DFT results

Formula	Method	Valence offset (film less substrate) [eV]	Conduction offset (film less substrate) [eV]
P-3m1 SnS2(0001) on I4/mmm PbF4(001)	r²SCAN+rVV10 with HSE06 band edges	3.16	1.69
cubic SiC2N4(110)/cubic BeS(110) heterojunction	r²SCAN+rVV10 with HSE06 band edges	-0.187	1.30
I-42d AgAlS2(101) on P63/mmc WSe2(0001)	r²SCAN+rVV10 with HSE06 band edges	-1.13	0.647
F-43m YNiSb(110) on P63/mmc MoTe2(0001)	r²SCAN+rVV10 with HSE06 band edges	0.770	-0.0380
cubic SiC2N4(111)/orthorhombic FeP2(010) heterojunction	r²SCAN+rVV10 with HSE06 band edges	-1.50	2.45
hexagonal ZnS(0001)A [4H polytype]/tetragonal BaTe3(100) heterojunction	r²SCAN+rVV10 with HSE06 band edges	-0.736	1.32
R-3m NiBr2(0001) on Fd-3m Ge(111)	r²SCAN+rVV10 with HSE06 band edges	-2.13	0.480
rhombohedral ZnPdF6(0001)/rhombohedral Al2O3(0001) heterojunction, fit 2	r²SCAN+rVV10 with HSE06 band edges	-2.11	-6.40